DFT results

Ti<sub>3</sub>O<sub>3</sub>N<sub>2</sub> [Cmcm, orthorhombic]
functional: HSE06
net magnetic moment: 0.00 μB per atom

Sb<sub>2</sub>OSe<sub>2</sub> [C2/m, monoclinic]
functional: r²SCAN+rVV10
net magnetic moment: 0.00 μB per atom

BaSeF [Cmce, orthorhombic]
functional: r²SCAN+rVV10
net magnetic moment: 0.00 μB per atom

Rb2AlH4F [P4/mmm]
functional: r²SCAN
net magnetic moment: 0.00 μB per atom

La2Co2O3Te2 [I4/mmm]
functional: r²SCAN
net magnetic moment: 0.00 μB per atom

SnVO<sub>4</sub> [P-1, triclinic]
functional: r²SCAN+U
remark: the magnetic order is undecided
net magnetic moment: 0.17 μB per atom

Al<sub>2</sub>CS [P-4m2, tetragonal]
functional: r²SCAN
net magnetic moment: 0.00 μB per atom

Cu<sub>2</sub>MgSiSe<sub>4</sub> [Pmn2<sub>1</sub>, orthorhombic]
functional: HSE06
net magnetic moment: 0.00 μB per atom

olivine-type calcium thiosilicate
functional: r²SCAN
net magnetic moment: 0.00 μB per atom

Cu<sub>2</sub>Mg(PO<sub>4</sub>)<sub>2</sub> [P1, triclinic]
functional: r²SCAN+U
net magnetic moment: 0.00 μB per atom

Y<sub>3</sub>Au<sub>4</sub>Zn<sub>2</sub> [Amm2, orthorhombic]
functional: r²SCAN
net magnetic moment: 0.00 μB per atom

CdHfO<sub>3</sub> (cadmium hafnate) [Pnma, orthorhombic]
functional: r²SCAN
net magnetic moment: 0.00 μB per atom

Y2Hf2N3 [R-3m]
functional: r²SCAN
net magnetic moment: 0.00 μB per atom

Cr<sub>2</sub>C (dichromium carbide) [Pbcn, orthorhombic]
functional: PBEsol
net magnetic moment: 0.00 μB per atom

Ba<sub>2</sub>BeN<sub>2</sub> [I4/mmm, tetragonal]
functional: r²SCAN
net magnetic moment: 0.00 μB per atom

Ti2CrPd [P4/mmm]
functional: r²SCAN
net magnetic moment: 0.08 μB per atom

V2SiO4 [Fd-3m]
functional: HSE06
net magnetic moment: 0.00 μB per atom

orthorhombic Ga2Se3 [Imm2]
functional: r²SCAN+rVV10
net magnetic moment: 0.00 μB per atom

Ba<sub>3</sub>Mo<sub>2</sub>O<sub>8</sub> [C2/c, monoclinic]
functional: r²SCAN
net magnetic moment: 0.00 μB per atom

GeMoO<sub>2</sub> [R-3m, rhombohedral]
functional: r²SCAN
net magnetic moment: 0.00 μB per atom

TiGa<sub>6</sub> [P6<sub>3</sub>/mmc, hexagonal]
functional: r²SCAN
net magnetic moment: 0.00 μB per atom

Cs<sub>2</sub>CrF<sub>6</sub> [I4/mmm, tetragonal]
functional: r²SCAN
remark: the magnetic order is undecided
net magnetic moment: 0.22 μB per atom

Nd2(CN2)3 [C2/m]
functional: r²SCAN
remark: 4f moments left out
net magnetic moment: 0.00 μB per atom

NaCu<sub>2</sub>TaS<sub>4</sub> [Ama2, orthorhombic]
functional: r²SCANh
net magnetic moment: 0.00 μB per atom

ZrGeO3 [R-3]
functional: HSE06+D3
net magnetic moment: 0.00 μB per atom

BaCa<sub>2</sub>As<sub>2</sub> [P-3m1, trigonal]
functional: r²SCAN+rVV10
net magnetic moment: 0.00 μB per atom

SrPdSb [P-6m2]
functional: r²SCAN
net magnetic moment: 0.00 μB per atom

B1 lanthanum antimonide
functional: rev-vdW-DF2
net magnetic moment: 0.00 μB per atom

LaIr2O6 [P-31m]
functional: r²SCAN
net magnetic moment: 0.00 μB per atom

CuAl<sub>5</sub>S<sub>8</sub> thiospinel
functional: r²SCAN
net magnetic moment: 0.00 μB per atom

Y<sub>3</sub>RhGe<sub>2</sub> [Pnma, orthorhombic]
functional: r²SCAN
remark: the magnetic order is undecided
net magnetic moment: 0.06 μB per atom

Pt<sub>2</sub>ZrIn [Fm-3m, cubic]
functional: r²SCAN
net magnetic moment: 0.00 μB per atom